a-InGaZnO₄ (cooling rate 3 K/ps), Ga atom (neighbours O at 1.81, 1.83, 1.87 and 1.88 Å; nearest metal Zn at 3.01 Å), defect-free, quenched sample 1
functional: DFT (r2SCAN)
remark: not checked against measurements; a learned potential made the glass
Ga 1s binding energy shift in the initial-state approximation, relative to the Ga mean in the pristine film: -0.30 eV